formula, case, theory, remark, change in oxygen K-edge X-ray absorption onset energy from that of the same atom without the defect [eV], O K-edge NEXAFS centroid shift referenced to the same atom without the defect [eV]
amorphous Ga-Zn oxide (Ga:Zn = 1:5), "O atom (of a hydroxyl; neighbours Zn at 1.99 Å (which has 4 O), Zn at 2.00 Å (5 O), Zn at 2.07 Å (5 O); H at 1.008 Å; 1.01 Å from the defect) at interstitial H (charge +1; as a hydroxyl; nearest metals Zn at 2.4 Å, Zn at 2.5 Å, Zn at 2.5 Å, Zn at 2.6 Å and Zn at 2.8 Å)", r2SCAN with half a core hole, such values missed their lab check; a learned potential made the glass; includes a lasting rearrangement of the glass, 1.92, 1.68
non-crystalline Ga-Zn oxide of metal composition Ga:Zn = 2:1, "O atom (neighbours Zn at 1.88 Å (which has 4 O), Zn at 1.91 Å (4 O), Zn at 1.95 Å (5 O); 2.32 Å from the defect) at an O vacancy (charge 0; the missing O was bonded to 2 Ga and 2 Zn; nearest metals Ga at 1.4 Å, Ga at 1.6 Å, Zn at 2.1 Å, Zn at 2.6 Å and Ga at 3.4 Å)", r2SCAN with a full core hole, such values missed their lab check; a learned potential made the glass, -0.83, -0.04
"amorphous multicomponent oxide with In, Ga and Zn cations in a mole ratio of 1:3:2", "O atom (neighbours Ga at 1.91 Å (which has 4 O), Zn at 1.96 Å (4 O), Zn at 2.11 Å (4 O), In at 2.20 Å (5 O); 2.18 Å from the defect) at an O vacancy (charge +2; the missing O was bonded to 3 Ga and 1 Zn; nearest metals Ga at 2.1 Å, Ga at 2.3 Å, Ga at 2.3 Å, Zn at 2.4 Å and Ga at 3.0 Å)", r2SCAN with a full core hole, such values missed their lab check; a learned potential made the glass, 0.04, -0.21
"InGaZnO₄ (amorphous, quench rate = 270 K/ps)", "O atom (neighbours Ga at 2.01 Å (which has 5 O), In at 2.11 Å (5 O), In at 2.17 Å (6 O); 2.05 Å from the defect) at an O vacancy (charge +2; the missing O was bonded to 3 In and 1 Ga; nearest metals In at 2.0 Å, In at 2.2 Å, Ga at 2.8 Å, In at 2.8 Å and In at 3.5 Å)", r2SCAN with half a core hole, such values missed their lab check; a learned potential made the glass; the structure isn't a minimum in HSE06; includes a lasting rearrangement of the glass, -0.80, -0.36